DFT results

| Formula | Space group | Method | Cell volume per atom [Å³ per atom] |
|---|---|---|---|
| ordered In$_{0.5}$Al$_{0.5}$Sb | P3m1 | MS2 | 31.7 |